| Compound | Case | Method | Remark | log10 of the site-normalized net reaction rate in s⁻¹ at 150 °C, with competing channels neglected | log10 of the site-normalized net reaction rate in s⁻¹ at 250 °C, with competing channels neglected | log10 of the site-normalized net reaction rate in s⁻¹ at 350 °C, with competing channels neglected |
|---|---|---|---|---|---|---|
| clean TiN(100) surface | reaction [C2H5O]* + Ru(chd)(CO)3 → [C2H5O]Ru(chd)(CO)2* + CO (Ru(chd)(CO)3 = tricarbonyl(1,3-cyclohexadiene)ruthenium) at a full inhibitor layer of ethanol (bound by EtOH → C2H5O* + ½ H2; 6.7 per nm²), 1.78 nm² slab cell, gas phase at 10 Pa | transition-state theory on optB88-vdW//r2SCAN+rVV10 | not checked against measurements; from a constrained structure, not a true saddle; its electronic state is in doubt; the final products' energy is unknown; with estimated vibrations | -62.9 | -51.3 | -43.3 |
| amorphous HfO2 with 6.7 OH per nm² | reaction O-H* + HfCl4 → O-HfCl3* + HCl at a full inhibitor layer of p-toluidine (bound by toluidine + OH* → C7H8N* + H2O; 4.2 per nm²), 1.19 nm² cell, gas at 10 Pa | transition-state theory on HSE06-D3(BJ)//r2SCAN+rVV10 | not checked against measurements; an unconfirmed saddle; one patch of a glass that a learned potential made; other bonds change too; with estimated vibrations | -13.7 | -11.3 | -9.7 |
| amorphous SiO2 with 4.1 OH per nm² | reaction O-H* + Ta(NtBu)(NMe2)3 → O-Ta(NHtBu)(NMe2)3* (Ta(NtBu)(NMe2)3 = (tert-butylimido)tris(dimethylamido)tantalum) at a full inhibitor layer of (dimethylamino)trimethylsilane (bound by SiMe3(NMe2) + H* → SiC3H9* + C2H7N; 2.8 per nm²), 1.45 nm² cell, gas at 10 Pa | transition-state theory on rev-vdW-DF2//r2SCAN+rVV10 | not checked against measurements; one patch of a glass that a learned potential made; the product can fall back, so it assumes a further step that takes 1 s; the slab has a lower form; with estimated vibrations | -36.5 | -32.8 | -30.3 |